Calculated properties

* the second transition state in the aqueous cleavage of the Si-H bond of Si(SiH3)(SnH3)(OH)-H (a cluster model of SiGeSn) by HF, 3 further explicit waters, etchant at 1 mol/L, associative path; at this point: Si-H breaks and H transfer: ωB97M-V/SMD//B3LYP-D4 Wiberg index of the scissile Si–H bond to the leaving group 0.36, IAO partial charge of the central Si 0.94 e, leaving H atom charge (IAO) -0.29 e
* dehydrated a-SiO2 (1.4 free OH nm⁻², strained and exposed Si), reaction MoCl5 → MoCl4* + Cl* at a full inhibitor layer of aniline (bound by aniline → C6H6N* + H*; 1.4 per nm²), simulation cell cross-section 1.45 nm²: HSE06-D3(BJ)//r2SCAN+rVV10 (remark: not checked against measurements; its electronic state is in doubt; one patch of a glass that a learned potential made; the slab has a lower form) apparent activation energy relative to the separated reactants 0.43 eV, activation energy from the adsorbed state 1.52 eV
* isolated Ir adatom on W(110) under 3% biaxial tensile strain: r2SCAN+rVV10 (remark: not checked against measurements) hopping diffusion barrier E_hop along the lowest-barrier direction 0.867 eV
* rutile TiO2 with 1 Ti replaced by Zr in a supercell of 8 formula units, (110) film with in-plane lattice parameters fixed to those of RuO2, P1 symmetry, ideal rutile axes ordered a ≤ b: PBEsol on r2SCAN+rVV10 geometries (remark: not checked against measurements; functionals give different space groups; for one orientation of the dopants) average BEC of O along a -3.15 e, mean Born effective charge Z*_bb of O -3.14 e, mean oxygen Born dynamical charge along c -3.62 e
* a-InGaZnO (In:Ga:Zn = 2:1:2), Zn atom (neighbours O at 1.90, 1.90 and 1.90 Å; H at 1.82 Å; nearest metal Zn at 3.02 Å; 1.82 Å from the defect) at interstitial H (charge 0; as H on metal; nearest metals Zn at 1.7 Å, Zn at 1.8 Å, In at 2.9 Å, In at 3.3 Å and In at 3.5 Å): r2SCAN (remark: a learned potential made the glass; the structure isn't a minimum in HSE06; the isotropic part lacks core polarization; this form is never the stable one in HSE06) a_iso(⁶⁷Zn) -21.7 MHz, smallest-magnitude ⁶⁷Zn A-tensor principal component -7.1 MHz, intermediate-magnitude ⁶⁷Zn A-tensor principal component -27.2 MHz, principal ⁶⁷Zn hyperfine coupling constant of largest magnitude -30.7 MHz
* SrTiO3 (Pm-3m), cubic perovskite structure, in tension along [111], other stresses relaxed: r2SCAN (remark: in r2SCAN the structure is unstable, or nearly so, even before it's strained; run without spin, though a magnetic state lies lower at the highest stress) volumetric strain at a tensile strain of 30% 18.7 %, volumetric strain at a tensile strain of 32.5% 20.6 %, volumetric strain at a tensile strain of 35% 22.5 %, volumetric strain at a tensile strain of 37.5% 24.4 %, volumetric strain at a tensile strain of 40% 26.3 %, volumetric strain at a tensile strain of 42.5% 28.2 %
* a-InGaZnO (In:Ga:Zn = 5:1:6), H atom (neighbours Zn at 1.71 Å (which has 3 O), Zn at 1.85 Å (3 O), Zn at 1.96 Å (4 O); nearest O at 2.57 and 2.59 Å; H at 1.96 Å) at an O vacancy holding two H (charge +1; as two H on metals; the missing O was bonded to 4 Zn; nearest metals Zn at 1.8 Å, Zn at 1.9 Å, Zn at 1.9 Å, Zn at 2.1 Å and Ga at 3.5 Å): r2SCAN (remark: a learned potential made the glass; the structure isn't a minimum in HSE06; this form is never the stable one in HSE06) ¹H a_iso 392 MHz, smallest-magnitude eigenvalue of the ¹H hyperfine matrix 390 MHz, second-strongest principal hyperfine coupling to the hydrogen-1 nucleus 393 MHz, A_max(¹H) (hyperfine principal value of largest magnitude) 394 MHz
* Cu substituting for Ni in amorphous Ni50Ta50, averaged over the different sites: r2SCAN (remark: a learned potential made the glass) net Bader charge of Cu -0.61 e, volume enclosed by the zero-flux surfaces around Cu 12.9 Å^3, magnetic moment of Cu 0.0 μB, separation of the copper atom from its closest neighbor 2.37 angstrom
* bare Cu2O(111), ordered monolayer of the amine C8H19N (R-NH2 → RNH2*, R = octyl), 3.23 molecules per nm², 1 per cell: rev-vdW-DF2 (remark: this kind of calculation missed its lab check; such tilts were far too large; a non-stoichiometric surface may be more stable; includes a rearrangement of the surface) angle between the chain axis and the surface normal 54 deg
* carbon-bridged OSG (SiCOH) with bridging CH2:O = 1:3 (model Si32C16O48H32), reaction Si-O + HF → Si-F + H-O of one molecule with one Si-O bond, a single typical 1.62 Å bond between the attacked Si (bound to 4 O) and the leaving O (bound to 2 Si, bond angle 144°): r2SCAN+rVV10 (remark: the glass is a bond-switching model) ZPE correction to the energy of the reactant complex (relative to the isolated molecule and pristine glass) 0.07 eV, transition-state ΔZPE with respect to the free molecule and the bare glass 0.03 eV, zero-point energy correction to the reaction energy (relative to the free gas and the empty glass) 0.12 eV
* CH3CH(CH3)NH2 adsorbed on Si-terminated CoSi2(111): detailed balance with unit sticking on r2SCAN+rVV10//rev-vdW-DF2 (remark: the same calculation in rev-vdW-DF2 missed its lab check on binding energies) desorption rate constant at 200 °C, log10(k/s⁻¹) 2.3, desorption rate constant at 300 °C, log10(k/s⁻¹) 4.7, desorption rate constant at 400 °C, log10(k/s⁻¹) 6.5
* β-gallia, C_i, spin magnetic moments of 1 and 0 μB in charge states -1 and -2, respectively: HSE06 (remark: such values missed their lab check) reorganisation energy λ for q = -1, starting at the q = -2 equilibrium geometry 1.18 eV, S_HR in charge state -1, from the geometry of charge state -2 24, ħΩ (charge -1, -1/-2 configuration coordinate) 42 meV, reorganisation energy λ for q = -2, starting at the q = -1 equilibrium geometry 1.25 eV, S_HR in charge state -2, from the geometry of charge state -1 24, ħΩ (charge -2, -1/-2 configuration coordinate) 47 meV
* the reaction Ru(cymene)(chd)* → Ru(chd)* + cymene* on Ru(0001), chd: 1,3-cyclohexadiene, cymene: p-cymene: RPBE//rev-vdW-DF2 (remark: the path may rise further; only an estimate, as no saddle converged) transition-state level on the energy profile, with the gas-phase reactant as zero 2.11 eV
* wurtzite-type GaN substituted with magnesium on 12.5% of the cation sites and compensating nitrogen vacancies on 4.17% of the nitrogen sites, zero external stress, single Ga42Mg6N46 SQS cell, concerted ferroelectric switching via layered hexagonal geometry: r2SCAN (remark: not checked against measurements) energy barrier to polarisation reversal, ΔE_b 364.8 meV per formula unit, relative energy of the reversed state (initial state = 0, dopants not redistributed) 7.2 meV per formula unit
* MoSi2 (I4/mmm), free-standing 0.68 nm thick (110) film, 3 atomic layers, with 5.6 H atoms/nm² adsorbed in an ordered layer on the top face: RPBE on rescaled r2SCAN geometries (remark: this method missed its lab check on elements' work functions) electron work function W, mean of the top and bottom sides 4.62 eV
* gas-phase dissociation SnH3Me → SnH2Me + H: PBE0-D3(BJ)//ωB97X-D3(BJ) (remark: not checked against measurements) bond strength (BDE, 0 K) 3.11 eV
* Si2N2O with an amorphous structure, one H2O molecule, diffusion bottleneck of a single cell, in an Si6N3O3 ring, centered 1.4 Å from the closest atom of the guest-free glass, closest contact d(H–O) = 1.47 Å: r2SCAN+rVV10 (remark: not checked against measurements; a learned potential made the glass; for the intact gas, which may also react with the glass) bottleneck energy of the easiest permeation path through the glass, relative to the permeant in vacuum 4.40 eV, diffusion energy barrier ΔE_diff (top of the easiest pathway through the glass, with the lowest-energy site as zero) 5.04 eV, ΔZPE (permeation barrier) 0.16 eV
* AuGa (Pnma), r2SCAN structure, axes b < a < c: HSE06 average Fermi velocity 12.3 ×10⁵ m/s
* Co substituting for Al at the Σ5 (310)[001] symmetric tilt grain boundary in θ-CuAl2, one solute atom per 0.91 nm²: r2SCAN (remark: not checked against measurements; a lower, rearranged form isn't counted) Rice-Wang change in cleavage work per impurity atom (negative when embrittling), impurity left in place on cleavage 0.56 eV, W_sep(segregated) − W_sep(clean), as-cleaved solute position 0.10 J m-2, surface segregation energy from a substitutional site in bulk CuAl2, solute left at its as-cleaved site (negative if bound) -0.27 eV
* 3C-SiC (F-43m), Sn on C's site, neutral, 1e20 defects/cm³: HSE06 (partly with r2SCAN force constants) + T-matrix and Boltzmann transport (remark: the same calculation in r2SCAN missed its lab check; may not be converged in the phonon mesh) 300 K lattice thermal conductivity with phonon MFPs boundary-limited to 20 nm 28.8 W/m·K, 300 K lattice thermal conductivity with phonon MFPs boundary-limited to 100 nm 60.4 W/m·K, 300 K lattice thermal conductivity with phonon MFPs boundary-limited to 1000 nm 93.7 W/m·K
* wurtzite GaN alloyed with Zn and W at 6.25% and 2.08% of the cation sites, respectively, zero stress, single Ga44Zn3WN48 SQS, monodomain state: LDA (remark: not checked against measurements) 33 component of the piezoelectric stress tensor e 0.83 C/m2, 31 component of the piezoelectric stress tensor e -0.48 C/m2, 15 component of the piezoelectric stress tensor e -0.30 C/m2, e31,f -0.70 C/m2
* Cu substituting for Ti in amorphous Ti42Si8N50, averaged over the different sites: PBEsol on r2SCAN geometries (remark: not checked against measurements; a learned potential made the glass; other atoms move most in some hops; some hops end in hardly any well; sites were chosen for an easy hop of the host's atom) migration barrier into a neighboring Ti vacancy 0.44 eV
* bare monoclinic HfO2(-111), C atom (bonded to 3 H and C; one of 2 alike) of intact adsorbed Ru(EtCp)2, coverage 0.76 per nm²: PBEsol ΔSCF on r2SCAN+rVV10 geometries (remark: its lab check passed, but had no case like this) carbon 1s ionisation energy referred to the adsorbate-free surface's vacuum level after calibration against a single measured line 290.28 eV
* cubic zirconium mononitride (Fm-3m, #225), Si_N: RPBE on r2SCAN geometries (remark: not checked against measurements) dissolution energy of Si with bulk Si and N2 as reference states 4.90 eV
* amorphous phase of InGaZnO4 (270 K/ps quench), O atom (bonded to 1 In and 2 Ga at 1.87 to 2.09 Å), melt-quench model no. 4, without defects: HSE06 on r2SCAN geometries (remark: such values missed their lab check; a learned potential made the glass) ¹⁷O quadrupolar coupling constant C_Q 5.21 MHz
* ZrO2 with the monoclinic P21/c structure and dual cation substitution by Ca (3.12%) and Mo (3.12%), zero stress, one Zr30CaMoO64 special quasirandom structure (SQS): r2SCAN+rVV10 (remark: not checked against measurements) total energy difference with respect to the polar Pca2_1 polymorph -28.8 meV per formula unit
* Ga-doped wurtzite Al0.67Sc0.33N with Ga on 16.7% of cation sites, (0001) film, -1% biaxial strain, one Al24Sc16Ga8N48 SQS, lowest-barrier unconstrained switching path found, 48 f.u.: PBEsol (remark: not checked against measurements) energy barrier to polarisation reversal, ΔE_b 71.3 meV per formula unit
* polar orthorhombic (Pca21) ZrO2 with Gd on 6.25% of the cation sites and Nb on 6.25% of the cation sites, zero stress, one Zr28Gd2Nb2O64 special quasirandom structure (SQS): r2SCAN+rVV10 (remark: not checked against measurements) a-axis lattice constant 5.281 angstrom, lattice parameter b 5.075 angstrom, lattice constant c 5.097 angstrom
* amorphous indium-gallium oxide (1:5 In:Ga), Ga atom (bonded to 5 O at 1.87 to 2.03 Å), melt-quench model no. 2, without defects: r2SCAN with semicore states (remark: such values missed their lab check; a learned potential made the glass) ⁷¹Ga quadrupole coupling C_Q (eQV_zz/h) 9.3 MHz
* otherwise H-terminated Si(001)-(2×1), reaction SiH3CH3(g) → SiH3* + CH3* (dissociative adsorption) at the two atoms of one dimer (bare Ge and bare Ge), periodic surface cell, 2.36 nm²: ωB97M-V//r2SCAN+rVV10 with a CCSD(T) cluster correction (remark: r2SCAN+rVV10 missed its lab check on barriers) activation barrier relative to the adsorbed state 1.54 eV, TS energy vs. separated reactants 1.04 eV, reverse reaction barrier 2.90 eV, energetic span of the reaction path (largest rise from any state to a later one) 1.54 eV
* magnesium at the coincidence interface joining Ru(0001) to β-Si3N4(0001), area per solute 1.58 nm², supercell with 25:3 surface cells, rotation angle 30°, in-plane strains in Si3N4 of 2.6% and 2.6%: r2SCAN (remark: not checked against measurements; an idealized interface, with no sites tried inside the Si3N4; includes a transfer of charge that parted faces wouldn't have) ΔE_seg^s, bulk Ru substitutional site → Si3N4 fracture surface (negative if segregation is favored) -1.91 eV
* the gas-phase dissociative ionization e⁻ + OsOCl4 → OsOCl3⁺ + Cl + 2 e⁻: B2GP-PLYP-D3(BJ)//ωB97X-D3(BJ) (remark: not checked against measurements) thermochemical reaction threshold ΔE(0 K) 11.61 eV